| formula | system | theory | remark | thermochemical threshold energy at 0 K [eV] |
|---|---|---|---|---|
| dissociative electron ionisation of isolated HfCl(NH2)3 (products: HfCl(NH2)2, NH2⁺, 2 e⁻) | - | PBE0-D3(BJ)//ωB97X-D3(BJ) | not checked against measurements | 15.58 |
| the gas-phase ion-pair formation e⁻ + CF2ICF2I → CF2I⁺ + CF2I⁻ + e⁻ | parent molecule: tetrafluoro-1,2-diiodoethane | ωB97M-V//ωB97X-D3(BJ) | not checked against measurements | 9.17 |
| gas-phase dissociative ionization e⁻ + Hf(NEt2)4 → Hf(NEt2)3 + NEt2⁺ (rearranged) + 2 e⁻ | - | B2GP-PLYP-D3(BJ)//ωB97X-D3(BJ) | not checked against measurements | 9.27 |
| dissociative electron ionisation of isolated P(SiH3)3 (products: P(SiH3)2, SiH3⁺, 2 e⁻) | - | B2GP-PLYP-D3(BJ)//ωB97X-D3(BJ) | not checked against measurements | 11.15 |
| the gas-phase dissociative electron attachment e⁻ + Ir(dmae)2 → Ir(dmae)⁻ + dmae | dmae: 2-dimethylaminoethoxo | r²SCAN-D4//ωB97X-D3(BJ) | not checked against measurements; a ground state's spin is unsure | 4.83 |
| gas-phase dissociative ionization e⁻ + Hf(NMe2)(OH) → Hf(NMe2)⁺ + OH + 2 e⁻ | - | B2GP-PLYP-D3(BJ)//ωB97X-D3(BJ) | not checked against measurements | 11.49 |
| the gas-phase dissociative electron attachment e⁻ + SnH3(OMe) → SnH3⁻ + OCH3 | - | B2GP-PLYP-D3(BJ)//ωB97X-D3(BJ) | not checked against measurements | 1.49 |
| gas-phase dissociative electron attachment e⁻ + Si(OMe)3(OiPr) → Si(OMe)3 + OiPr⁻ | - | ωB97M-V//ωB97X-D3(BJ) | not checked against measurements | 3.74 |
| MoOFCl⁺ + O + 2e⁻ channel in electron ionization of gaseous MoO2FCl | - | PBE0-D3(BJ)//ωB97X-D3(BJ) | not checked against measurements | 15.37 |
| gas-phase dissociative electron attachment e⁻ + EtCHO → C2H5⁻ + HCO | parent molecule: propanal | ωB97M-V//ωB97X-D3(BJ) | not checked against measurements | 3.79 |
| gas-phase reaction e + SnF3(NH2) → SnF2(NH2) + F⁺ + 2e | - | ωB97M-V//ωB97X-D3(BJ) | not checked against measurements | 22.07 |
| the gas-phase dissociative ionization e⁻ + PtMe(cod) → PtMe⁺ + cod + 2 e⁻ | cod: 1,5-cyclooctadiene | PBE0-D3(BJ)//ωB97X-D3(BJ) | not checked against measurements; lacks the spin-orbit correction | 11.26 |
| the gas-phase dissociative electron attachment e⁻ + AlMe2Et → AlMeEt⁻ + CH3 | - | B2GP-PLYP-D3(BJ)//ωB97X-D3(BJ) | not checked against measurements | 2.58 |
| O⁻ + TaH2⁺ ion-pair channel of gas-phase Ta(O)H2 under electron impact | - | ωB97M-V//ωB97X-D3(BJ) | not checked against measurements | 14.28 |
| gas-phase reaction e + SbH2I → SbHI + H⁺ + 2e | - | PBE0-D3(BJ)//ωB97X-D3(BJ) | not checked against measurements | 16.21 |
| gas-phase dissociative electron attachment e⁻ + ZnEt2(NMe3) → ZnEt(NMe3)⁻ (as loosely held pieces) + C2H5 | - | ωB97M-V//ωB97X-D3(BJ) | not checked against measurements | 2.32 |
| gas-phase dissociative electron attachment e⁻ + SbH2(OMe) → SbH(OMe)⁻ + H | - | PBE0-D3(BJ)//ωB97X-D3(BJ) | not checked against measurements | 1.46 |
| F⁻ + GeBr3⁺ ion-pair channel of gas-phase GeFBr3 under electron impact | - | r²SCAN-D4//ωB97X-D3(BJ) | not checked against measurements | 9.76 |
| dissociative ionization of gaseous HfO(OH) to HfO⁺ + OH + 2e⁻ by electron impact | - | PBE0-D3(BJ)//ωB97X-D3(BJ) | not checked against measurements | 12.52 |
| the gas-phase dissociative ionization e⁻ + CHBr3 → CBr3⁺ + H + 2 e⁻ | - | CCSD(T)//ωB97X-D3(BJ) | - | 11.80 |
| the gas-phase dissociative ionization e⁻ + MoPhCl5 → MoPhCl4 + Cl⁺ + 2 e⁻ | - | r²SCAN-D4//ωB97X-D3(BJ) | not checked against measurements | 14.47 |
| gas-phase dissociative electron attachment e⁻ + GeMe2F2 → GeMe2F⁻ + F | - | CCSD(T)//ωB97X-D3(BJ) | not checked against measurements | 4.03 |
| gas-phase reaction e + Si(NH3) → Si⁺ + NH3 + 2e | - | r²SCAN-D4//ωB97X-D3(BJ) | not checked against measurements | 9.39 |
| dissociative electron attachment to gas-phase Os(OH) giving OH⁻ and Os | - | ωB97M-V//ωB97X-D3(BJ) | not checked against measurements; includes a large, rough spin-orbit shift | 1.86 |